Computed values

When an isolated sheet of rhombohedral I2 La2 Pb1 (R-3m, #166) (1-layer) is calculated with LDA, the heat of formation is -1.30 eV per atom.

We ran HSE06 on alpha-strontium metasilicate (C2/c, #15) (remark: doubtful: it includes the strain energy of another functional's geometry) and found that its heat of formation is -3.13 eV per atom. Experimentally, it has a formation enthalpy of -1633.9 kJ/mol (298 K).

When tetragonal Hf1 Ni1 Ru1 Si2 (I-4m2, #119) is calculated with TM (remark: doubtful: it includes the strain energy of another functional's geometry), the heat of formation is -0.81 eV per atom.

When an isolated sheet of monoclinic Hf1 Se3 Te1 Ti1 (Pm, #6) (1-layer) is calculated with SevenNet-0 (machine-learned potential) (remark: doubtful: it includes the strain energy of another functional's geometry), the heat of formation is -1.15 eV per atom.

When tetragonal Cu1 Ir2 Zr1 (P4/mmm, #123) is calculated with mBEEF, the heat of formation is -0.57 eV per atom.

When MgHfNiCu (F-43m) is calculated with PBEsol, the heat of formation is -0.23 eV per atom.

When ScTiNi2 (P4/mmm) is calculated with PBEsol, the heat of formation is -0.44 eV per atom.

When tetragonal Nb5 S4 (I4/m, #87) is calculated with PBEsol, the heat of formation is -1.02 eV per atom.

When Sr2GeO4 (P21/m) is calculated with BEEF-vdW (remark: doubtful: it includes the strain energy of another functional's geometry), the heat of formation is -2.54 eV per atom.

We ran GAM on trigonal Co3 Ge1 Mn2 (P-3m1, #164) (remark: doubtful: it includes the strain energy of another functional's geometry) and found that its heat of formation is -0.25 eV per atom.

We ran HSE06 on tetragonal Se1 Zr3 (I-4, #82) (remark: doubtful: it includes the strain energy of another functional's geometry) and found that its heat of formation is -0.80 eV per atom.

When rhombohedral Bi1 Cs2 I6 In1 (R-3, #148) is calculated with BEEF-vdW (remark: doubtful: it includes the strain energy of another functional's geometry), the heat of formation is -1.16 eV per atom.